1. BiInSe₃, freestanding sheet: HSE06+D4 (remark: doubtful) ionization potential 6.21 eV
2. antifluorite lithium oxide, +1.6% biaxial strain in the (111) plane: GW (G0W0 from PBE) theoretical smallest direct gap 7.586 eV